Calculated properties

formula; space group; theory; incompressibility [GPa]
Ti3Mg2N5; I4_1/a; r2SCAN meta-GGA; 236
terbium metaborate; Ibam; DFT (PBE); 143